rhabdophane-type LaPO4; r²SCAN; highest phonon frequency ω_max 1140 cm-1; highest longitudinal-optic mode frequency at the Brillouin zone centre 1139 cm-1; mean phonon frequency 455 cm-1; Θ_D from the first moment of the phonon DOS 872 K; widest phononic band gap 319 cm-1; vibrational zero-point energy 84.5 meV per atom
ScCu4In (space group F-43m); r²SCAN (remark: may be too low, without LO-TO splitting); highest phonon frequency ω_max 305 cm-1